Simulation summary

* AgCuBi [#107]: PBEsol calculated energy band gap 0.00 eV
* Cd2Sn2ZnSe5 [R3m]: HSE06 calculated energy band gap 0.56 eV